DFT results

HfO<sub>2</sub> (Pbcn) by r2SCAN => strongest infrared line wavenumber 442 cm-1, IR intensity of the most intense mode 709 km/mol, summed IR intensity ΣI_IR 3555 km/mol, largest ω<sub>LO</sub> among the polar modes 753 cm-1
Sr2SmSbO6 (P21/c) by r2SCAN => strongest infrared line wavenumber 353 cm-1, IR intensity of the most intense mode 979 km/mol, summed IR intensity ΣI_IR 7870 km/mol, largest ω<sub>LO</sub> among the polar modes 701 cm-1
Mg7Mn5O12 (P3m1) by r2SCAN+U and HSE06 => strongest infrared line wavenumber 318 cm-1, IR intensity of the most intense mode 3749 km/mol, summed IR intensity ΣI_IR 15408 km/mol, largest ω<sub>LO</sub> among the polar modes 691 cm-1
LiMnO<sub>4</sub>·3H<sub>2</sub>O (P6<sub>3</sub>mc) by r2SCAN+rVV10 and r2SCAN => strongest infrared line wavenumber 3637 cm-1, IR intensity of the most intense mode 4591 km/mol, summed IR intensity ΣI_IR 10208 km/mol, largest ω<sub>LO</sub> among the polar modes 3679 cm-1
cubic Mg<sub>3</sub>P<sub>2</sub> by r2SCAN => strongest infrared line wavenumber 322 cm-1, IR intensity of the most intense mode 2389 km/mol, summed IR intensity ΣI_IR 2763 km/mol, largest ω<sub>LO</sub> among the polar modes 412 cm-1
Y<sub>2</sub>VO<sub>4</sub>(PO<sub>4</sub>) (I-4m2) by r2SCAN => strongest infrared line wavenumber 835 cm-1, IR intensity of the most intense mode 3285 km/mol, summed IR intensity ΣI_IR 10733 km/mol, largest ω<sub>LO</sub> among the polar modes 1104 cm-1
CaFe<sub>3</sub>(CO<sub>3</sub>)<sub>4</sub> (R3) by r2SCAN+U and HSE06 => strongest infrared line wavenumber 1395 cm-1, IR intensity of the most intense mode 9473 km/mol, summed IR intensity ΣI_IR 16721 km/mol, largest ω<sub>LO</sub> among the polar modes 1597 cm-1
InSe<sub>3</sub> (P1) by r2SCAN+rVV10 and r2SCAN => strongest infrared line wavenumber 175 cm-1, IR intensity of the most intense mode 63.3 km/mol, summed IR intensity ΣI_IR 524 km/mol, largest ω<sub>LO</sub> among the polar modes 239 cm-1
LiAsF<sub>6</sub>·H<sub>2</sub>O (Imma) by r2SCAN => strongest infrared line wavenumber 630 cm-1, IR intensity of the most intense mode 660 km/mol, summed IR intensity ΣI_IR 3525 km/mol, largest ω<sub>LO</sub> among the polar modes 3751 cm-1
Pb<sub>2</sub>O<sub>3</sub> (P2<sub>1</sub>/c) by r2SCAN => strongest infrared line wavenumber 192 cm-1, IR intensity of the most intense mode 594 km/mol, summed IR intensity ΣI_IR 4382 km/mol, largest ω<sub>LO</sub> among the polar modes 541 cm-1
ErMoO<sub>4</sub>Br (P-1) by r2SCAN => strongest infrared line wavenumber 728 cm-1, IR intensity of the most intense mode 1423 km/mol, summed IR intensity ΣI_IR 5602 km/mol, largest ω<sub>LO</sub> among the polar modes 982 cm-1
CaIn<sub>2</sub>O<sub>4</sub> (Pnma) by r2SCAN => strongest infrared line wavenumber 300 cm-1, IR intensity of the most intense mode 946 km/mol, summed IR intensity ΣI_IR 4709 km/mol, largest ω<sub>LO</sub> among the polar modes 660 cm-1